vdW-DF2 run on 2,2,6,6-tetramethyl-3,5-heptanedione (enol) adsorbed on bare Mo(110), molecularly adsorbed at 0.65 per nm² finished: minimum O-Mo distance between adsorbate O and surface Mo = 2.16 Å